GGA-PBEsol predicts that Ta2CrMoP4 (space group P3m1) has a density of states within about 0.2 eV of the Fermi energy of 0.524 states/eV per atom.